Simulation summary

amorphous In-Ga-Zn oxide (In:Ga:Zn = 1:3:6), O atom (bonded to 1 Ga and 3 Zn; 1.53 Å from the defect) at interstitial H (charge +1; as a hydroxyl; nearest metals Ga at 2.2 Å, Zn at 2.3 Å, Zn at 2.3 Å, Zn at 2.7 Å and Zn at 2.8 Å) / HSE06 on r2SCAN geometries (remark: such values missed their lab check; a learned potential made the glass; includes a lasting rearrangement of the glass) / ¹⁷O quadrupole coupling constant (C_Q): 3.44 MHz
amorphous oxide of Ga and Zn in the atomic ratio 5:1, O atom (bonded to 4 Ga at 1.87 to 2.20 Å), defect-free, quenched sample 4 / r2SCAN with semicore states (remark: such values missed their lab check; a learned potential made the glass; the sign means little, as η is near 1) / ¹⁷O quadrupole coupling constant (C_Q): -3.06 MHz
amorphous In-Ga-Zn-O (In:Ga:Zn = 4:1:1), O atom (bonded to 2 In and 1 Ga at 1.89 to 2.14 Å), defect-free, quenched sample 5 / LAK on r2SCAN geometries (remark: such values missed their lab check; a learned potential made the glass) / ¹⁷O quadrupole coupling constant (C_Q): 4.41 MHz
amorphous In-Ga-Zn-O (In:Ga:Zn = 5:1:6), O atom (bonded to 2 In and 1 Zn; to 3 In and 1 Zn without the defect; 2.89 Å from the defect) at an O vacancy holding one H (charge -1; as H on metal; the missing O was bonded to 1 In and 2 Zn; nearest metals Zn at 1.9 Å, Zn at 2.0 Å, In at 2.4 Å, In at 2.7 Å and Zn at 2.8 Å) / LAK on r2SCAN geometries (remark: such values missed their lab check; a learned potential made the glass; metals trap two of the electrons, and in HSE06 such forms are almost never as stable as charge +1) / ¹⁷O quadrupole coupling constant (C_Q): 1.90 MHz
amorphous oxide of In and Ga in the atomic ratio 1:1, O atom (bonded to 2 In and 1 Ga; 2.14 Å from the defect) at interstitial H (charge +1; as a hydroxyl; nearest metals Ga at 2.5 Å, In at 2.6 Å, Ga at 2.6 Å, Ga at 2.7 Å and In at 2.8 Å) / LAK on r2SCAN geometries (remark: such values missed their lab check; a learned potential made the glass; includes a lasting rearrangement of the glass) / ¹⁷O quadrupole coupling constant (C_Q): 4.80 MHz
amorphous oxide of In and Ga in the atomic ratio 3:1, O atom (bonded to 3 In and 1 Ga at 1.88 to 2.33 Å), defect-free, quenched sample 5 / LAK on r2SCAN geometries (remark: such values missed their lab check; a learned potential made the glass) / ¹⁷O quadrupole coupling constant (C_Q): -2.28 MHz
amorphous In-Ga-Zn-O (In:Ga:Zn = 1:3:2), O atom (bonded to 2 Ga and 1 Zn at 1.85 to 1.94 Å), defect-free, quenched sample 8 / r2SCAN with semicore states (remark: such values missed their lab check; a learned potential made the glass) / ¹⁷O quadrupole coupling constant (C_Q): 2.85 MHz
amorphous Ga-Zn oxide (Ga:Zn = 1:1), O atom (bonded to 1 Ga and 2 Zn; 2.92 Å from the defect) at interstitial H (charge +1; as a hydroxyl; nearest metals Zn at 2.4 Å, Zn at 2.5 Å, Zn at 2.5 Å, Ga at 3.0 Å and Zn at 3.0 Å) / LAK on r2SCAN geometries (remark: such values missed their lab check; a learned potential made the glass) / ¹⁷O quadrupole coupling constant (C_Q): 4.49 MHz
amorphous oxide of In and Ga in the atomic ratio 1:5, O atom (bonded to 1 In and 2 Ga; 3.29 Å from the defect) at an O vacancy (charge 0; the missing O was bonded to 3 Ga; nearest metals Ga at 1.5 Å, Ga at 1.6 Å, Ga at 2.1 Å, Ga at 3.3 Å and Ga at 3.4 Å) / LAK on r2SCAN geometries (remark: such values missed their lab check; a learned potential made the glass) / ¹⁷O quadrupole coupling constant (C_Q): 4.92 MHz
amorphous In-Ga-Zn oxide (In:Ga:Zn = 2:1:2), O atom (bonded to 3 In; 3.60 Å from the defect) at two interstitial H from a split H2 (charge 0; as one H on metal and a hydroxyl; the metals nearest to either H are Zn at 1.6 Å, In at 2.7 Å, In at 2.8 Å, Zn at 2.8 Å and In at 3.1 Å) / r²SCAN (remark: such values missed their lab check; a learned potential made the glass) / ¹⁷O quadrupole coupling constant (C_Q): 3.07 MHz / asymmetry ηQ of the quadrupole coupling tensor: 0.02
amorphous In-Ga-Zn oxide (In:Ga:Zn = 1:1:4), O atom (bonded to 1 In and 2 Zn; 2.73 Å from the defect) at interstitial H (charge -1; as a hydroxyl; nearest metals Zn at 2.5 Å, Zn at 2.5 Å, Zn at 2.5 Å, Zn at 2.8 Å and Ga at 3.2 Å) / r²SCAN (remark: such values missed their lab check; a learned potential made the glass; it may ionize in a larger cell; metals trap two of the electrons, and in HSE06 such forms are almost never as stable as charge +1) / ¹⁷O quadrupole coupling constant (C_Q): 3.95 MHz / asymmetry ηQ of the quadrupole coupling tensor: 0.85
amorphous oxide of In and Zn in the atomic ratio 1:5, O atom (bonded to 2 In and 2 Zn; to 2 In and 1 Zn without the defect; 2.50 Å from the defect) at interstitial H (charge +1; as a hydroxyl; nearest metals Zn at 2.4 Å, Zn at 2.4 Å, Zn at 2.5 Å, Zn at 2.8 Å and Zn at 2.8 Å) / LAK on r2SCAN geometries (remark: such values missed their lab check; a learned potential made the glass) / ¹⁷O quadrupole coupling constant (C_Q): -2.83 MHz
amorphous oxide of In and Ga in the atomic ratio 1:2, O atom (bonded to 3 Ga at 1.87 to 1.93 Å), defect-free, quenched sample 4 / LAK on r2SCAN geometries (remark: such values missed their lab check; a learned potential made the glass) / ¹⁷O quadrupole coupling constant (C_Q): 4.62 MHz
amorphous-phase Ga₂O₃, O atom (bonded to 3 Ga; 1.70 Å from the defect) at interstitial H (charge +1; as a hydroxyl; nearest metals Ga at 2.4 Å, Ga at 2.4 Å, Ga at 2.5 Å, Ga at 2.5 Å and Ga at 2.6 Å) / HSE06 on r2SCAN geometries (remark: such values missed their lab check; a learned potential made the glass) / ¹⁷O quadrupole coupling constant (C_Q): 4.85 MHz
amorphous In-Ga oxide (In:Ga = 2:1), O atom (bonded to 2 In and 1 Ga; 2.74 Å from the defect) at an O vacancy holding two H (charge 0; as two H on metals; the missing O was bonded to 1 In and 2 Ga; nearest metals Ga at 1.9 Å, Ga at 2.0 Å, In at 2.5 Å, In at 3.1 Å and In at 3.3 Å) / r²SCAN (remark: such values missed their lab check; a learned potential made the glass) / ¹⁷O quadrupole coupling constant (C_Q): 5.31 MHz / asymmetry ηQ of the quadrupole coupling tensor: 0.75
amorphous In-Ga-Zn-O (In:Ga:Zn = 1:4:1), O atom (bonded to 1 In and 2 Ga; 3.48 Å from the defect) at interstitial H (charge -1; as a hydroxyl; nearest metals Ga at 2.4 Å, In at 2.7 Å, Ga at 3.0 Å, Ga at 3.3 Å and Ga at 3.4 Å) / LAK on r2SCAN geometries (remark: such values missed their lab check; a learned potential made the glass; metals trap two of the electrons, and in HSE06 such forms are almost never as stable as charge +1; includes a lasting rearrangement of the glass) / ¹⁷O quadrupole coupling constant (C_Q): 5.44 MHz
amorphous oxide of In and Zn in the atomic ratio 1:2, O atom (bonded to 2 In and 2 Zn; 3.99 Å from the defect) at interstitial H (charge +1; as a hydroxyl; nearest metals Zn at 2.5 Å, Zn at 2.5 Å, Zn at 2.7 Å, Zn at 2.7 Å and In at 2.8 Å) / r²SCAN (remark: such values missed their lab check; a learned potential made the glass) / ¹⁷O quadrupole coupling constant (C_Q): 2.50 MHz / asymmetry ηQ of the quadrupole coupling tensor: 0.64
amorphous In-Ga-Zn-O (In:Ga:Zn = 3:2:1), O atom (bonded to 1 In and 2 Ga; 3.52 Å from the defect) at interstitial H (charge -1; as H on metal; nearest metals Zn at 1.7 Å, In at 2.0 Å, Ga at 3.0 Å, In at 3.3 Å and Zn at 3.4 Å) / HSE06 on r2SCAN geometries (remark: such values missed their lab check; a learned potential made the glass; usually not the lowest form at this charge; includes a lasting rearrangement of the glass) / ¹⁷O quadrupole coupling constant (C_Q): 4.91 MHz
amorphous In-Ga-Zn-O (In:Ga:Zn = 2:1:3), O atom (bonded to 1 In and 2 Zn; 3.77 Å from the defect) at an O vacancy (charge +2; the missing O was bonded to 1 Ga and 2 Zn; nearest metals Zn at 2.0 Å, Ga at 2.4 Å, Zn at 2.7 Å, Zn at 2.8 Å and Ga at 3.3 Å) / HSE06 on r2SCAN geometries (remark: such values missed their lab check; a learned potential made the glass; includes a lasting rearrangement of the glass) / ¹⁷O quadrupole coupling constant (C_Q): 4.37 MHz
amorphous oxide of In and Zn in the atomic ratio 5:1, O atom (bonded to 4 In; 3.85 Å from the defect) at an O vacancy (charge 0; the missing O was bonded to 2 In and 2 Zn; nearest metals In at 1.6 Å, Zn at 1.9 Å, In at 2.2 Å, Zn at 2.7 Å and In at 3.8 Å) / r²SCAN (remark: such values missed their lab check; a learned potential made the glass; it may ionize in a larger cell) / ¹⁷O quadrupole coupling constant (C_Q): 2.23 MHz / asymmetry ηQ of the quadrupole coupling tensor: 0.41
amorphous oxide of In and Zn in the atomic ratio 2:1, O atom (bonded to 3 In and 1 Zn at 2.05 to 2.18 Å), defect-free, quenched sample 8 / r2SCAN with semicore states (remark: such values missed their lab check; a learned potential made the glass) / ¹⁷O quadrupole coupling constant (C_Q): -1.13 MHz
amorphous In-Ga-Zn-O (In:Ga:Zn = 1:1:2), O atom (bonded to 3 In and 1 Zn at 1.96 to 2.25 Å), defect-free, quenched sample 8 / LAK on r2SCAN geometries (remark: such values missed their lab check; a learned potential made the glass; the sign means little, as η is near 1) / ¹⁷O quadrupole coupling constant (C_Q): -1.28 MHz
amorphous In-Ga-Zn-O (In:Ga:Zn = 2:3:1), O atom (bonded to 1 In and 2 Ga; 2.61 Å from the defect) at an O vacancy holding one H (charge -1; as H on metal; the missing O was bonded to 1 In, 2 Ga and 1 Zn; nearest metals Zn at 1.6 Å, Ga at 2.0 Å, Ga at 2.1 Å, In at 2.5 Å and Ga at 2.9 Å) / HSE06 on r2SCAN geometries (remark: such values missed their lab check; a learned potential made the glass; it may ionize in a larger cell; metals trap two of the electrons, and in HSE06 such forms are almost never as stable as charge +1) / ¹⁷O quadrupole coupling constant (C_Q): 5.58 MHz
amorphous In-Ga-Zn-O (In:Ga:Zn = 5:1:3), O atom (bonded to 3 In and 1 Zn; 2.94 Å from the defect) at an O vacancy holding one H (charge +1; as H on metal; the missing O was bonded to 2 In and 2 Zn; nearest metals Zn at 1.8 Å, In at 2.2 Å, In at 2.2 Å, Zn at 2.9 Å and Zn at 3.5 Å) / LAK on r2SCAN geometries (remark: such values missed their lab check; a learned potential made the glass) / ¹⁷O quadrupole coupling constant (C_Q): 2.55 MHz